TmCu4Ag (F-43m), point defect V_Cu (q = 0) by DFT (r2SCAN) (remark: 4f moments left out) => M_tot(with vacancy) − M_tot(pristine) 0.00 μB
Tl2Te5 (C2/m) by hybrid DFT (HSE06) => calculated smallest direct gap 0.45 eV, calculated electronic band gap Eg with SOC included 0.00 eV
ZrTi3 (P63/mmc) by DFT (PBEsol) => shear modulus G 33 GPa, elastic modulus 90 GPa
CuPdSe4 (P2/c) by DFT (r2SCAN) => density 6.55 g/cm^3, signed distance to the hull of all other phases (positive above) 50 meV per atom, cohesive energy (E_coh) 3.20 eV per atom, total density of states (TDOS) at EF 0.66 per eV per atom